{"compound": "gas-phase ligand exchange between WBr5 and SiH2Cl2 to form WHBr4 and SiHBrCl2", "method": "PW6B95-D3(BJ)//ωB97X-D3(BJ)", "remark": "not checked against measurements; strong spin-orbit coupling is left out", "enthalpy of activation at 298 K (doublet pathway, from separated reactants) [kJ/mol]": 41.6}